Calculated properties

[PBEsol] MoW2Al3O12 (molybdenum tungsten aluminum oxide) (C2/m, No. 12) (remark: doubtful: the cells may differ in a second way, such as a distortion that only some of them made, so their differences needn't come from the stated change): electronic DOS in a window of about ±0.4 eV centered on the Fermi energy = 0.188 states/eV per atom
[r²SCAN] ScZrPd4Ga2 intermetallic (P-6m2, No. 187), Zr_i (q = 0), calculated in a cell of 32 atoms: electronic DOS in a window of about ±0.4 eV centered on the Fermi energy = 0.489 states/eV per atom
[r²SCAN] Ta2CrB6 (tantalum chromium boride) (P6/mmm, No. 191), Al_B (site 1 of 2), 1 out of 24: electronic DOS in a window of about ±0.4 eV centered on the Fermi energy = 0.248 states/eV per atom, spin polarization near the Fermi level = 1.53 %, total spin moment ms of the cell = 9.692 μ_B, maximum local spin moment = 2.514 μ_B
[r²SCAN] Zr6RhAl2 (P-62m), neutral H interstitial, 27-atom cell: electronic DOS in a window of about ±0.4 eV centered on the Fermi energy = 0.896 states/eV per atom
[r2SCAN+SOC] Sc4BBr3Cl2 (P-1), I substituting for Br (site 1 of 2), 1 in 9: electronic DOS in a window of about ±0.4 eV centered on the Fermi energy = 0.379 states/eV per atom
[r²SCAN] Ti2Ni3Si4 (titanium nickel silicide) (P2_1/c, No. 14), Zr_Ti, 1 out of 8: electronic DOS in a window of about ±0.4 eV centered on the Fermi energy = 0.431 states/eV per atom
[r2SCAN+rVV10] RhNi2Al3 intermetallic (P4/mmm, No. 123), Ag_Ni, 1 out of 8: electronic DOS in a window of about ±0.4 eV centered on the Fermi energy = 0.371 states/eV per atom
[rev-vdW-DF2] Zr2ZnN (zirconium zinc nitride) (P6_3/mmc, No. 194): electronic DOS in a window of about ±0.4 eV centered on the Fermi energy = 0.545 states/eV per atom
[PBEsol] Ca2Pd7GaP3 (I-4m2), neutral Pd-on-P antisite (4-fold site), 26-atom cell: electronic DOS in a window of about ±0.4 eV centered on the Fermi energy = 0.427 states/eV per atom
[PBEsol] V7Ni intermetallic (I4/mmm, No. 139), Co_Ni, 1 out of 4: electronic DOS in a window of about ±0.4 eV centered on the Fermi energy = 1.098 states/eV per atom
[WC] Ag5Al2 (P-1), Ga substituting for Al, 1 in 8: electronic DOS in a window of about ±0.4 eV centered on the Fermi energy = 0.277 states/eV per atom
[BEEF-vdW] Ru4Al3B2 (P4/mmm), neutral Al vacancy (next to 2 Al, 4 B and 8 Ru), 36-atom cell: electronic DOS in a window of about ±0.4 eV centered on the Fermi energy = 0.431 states/eV per atom
[r²SCAN] NbTi2SnS8 (C2): electronic DOS in a window of about ±0.4 eV centered on the Fermi energy = 0.325 states/eV per atom
[MS-B86bl] Ta3MoC4 (tantalum molybdenum carbide) (Pm-3m, No. 221): electronic DOS in a window of about ±0.4 eV centered on the Fermi energy = 0.399 states/eV per atom
[LDA] K3Ta2PbO9 (potassium tantalum lead oxide) (P-3m1, No. 164), Ta_i (q = 0), calculated in a cell of 30 atoms: electronic DOS in a window of about ±0.4 eV centered on the Fermi energy = 0.081 states/eV per atom
[PBEsol] NbIrCo4 intermetallic (F-43m, No. 216), C_i (q = 0), calculated in a cell of 24 atoms: electronic DOS in a window of about ±0.4 eV centered on the Fermi energy = 1.334 states/eV per atom, spin polarization near the Fermi level = -33.44 %, total spin moment ms of the cell = 15.68 μ_B, maximum local spin moment = 1.181 μ_B